Q: What does harmonic transition-state theory on r²SCAN+rVV10//rev-vdW-DF2 give for the reaction HfCp(NH)Cl2* + H* → HfCp(NH)Cl* + HCl* on Hf/N-terminated HfN(100) (remark: the same calculation in rev-vdW-DF2 missed its lab check on barriers; the surface itself rearranges; freeing the products takes more than this barrier; only an estimate, as no saddle converged; a reactant or product has no intact minimum)?
A: The log10 of the forward rate constant in s⁻¹ at 200 °C, per site at unit coverages is -11.4, the log10 of the forward rate constant in s⁻¹ at 300 °C, per site at unit coverages is -7.2 and the log10 of the forward rate constant in s⁻¹ at 400 °C, per site at unit coverages is -4.3.

Q: What does harmonic transition-state theory on rev-vdW-DF2 give for the surface reaction Si2H6(ads) → 2 SiH3(ads) on Si-terminated tetragonal MoSi2(112) with 4.8 Cl per nm² coadsorbed (surface cell area 1.24 nm²) (remark: this method missed its lab check on clean surfaces' barriers; the surface itself rearranges; the layer rearranges into a higher form than its reference, and a lower one may exist; DFT didn't follow the whole path; further bonds break past the saddle)?
A: The base-10 logarithm of the forward reaction rate constant in s⁻¹ at 200 °C is 3.0, the base-10 logarithm of the forward reaction rate constant in s⁻¹ at 300 °C is 4.5, the base-10 logarithm of the forward reaction rate constant in s⁻¹ at 400 °C is 5.5, the log10 of the reverse rate constant in s⁻¹ at 300 °C, per site at unit coverages is 0.3 and the log10 γ (reaction probability per gas-phase collision with the surface, no blocking by the layer, 300 °C) is -9.2.

Q: What does harmonic transition-state theory on RPBE//rev-vdW-DF2 give for the reaction Rh(acac)(CO)2* + O* → Rh(CO)2* + CH3C(O)2CHC(CH3)O* on Rh(211) precovered with 7.9 O per nm² (1.78 nm² cell, acac: acetylacetonate) (remark: the surface itself rearranges; the layer rearranges into a higher form than its reference, and a lower one may exist; the barrier may be too low, as DFT didn't follow the whole path; DFT didn't follow the whole path; may be too fast, as any rise to the separated fragments isn't counted)?
A: The log10 of the forward rate constant in s⁻¹ at 200 °C, per site at unit coverages is -10.6, the log10 of the forward rate constant in s⁻¹ at 300 °C, per site at unit coverages is -6.7 and the log10 of the forward rate constant in s⁻¹ at 400 °C, per site at unit coverages is -4.0.

Task: estimate the harmonic transition-state theory on optB88-vdW//rev-vdW-DF2 result for CHCCHCHCHO* + O* → CHCCHCHCO* + OH* on Pt(111) (remark: the same calculation in rev-vdW-DF2 missed its lab check on barriers).
Answer: log10 of the forward rate constant in s⁻¹ at 200 °C, per site at unit coverages 0.5, log10 of the forward rate constant in s⁻¹ at 300 °C, per site at unit coverages 2.8, log10 of the forward rate constant in s⁻¹ at 400 °C, per site at unit coverages 4.5 and log10 of the reverse rate constant in s⁻¹ at 300 °C, per site at unit coverages -3.2